Calculated properties

| formula | space group | method | computed band gap [eV] |
|---|---|---|---|
| Th2CN | R-3m | r²SCAN | 0.00 |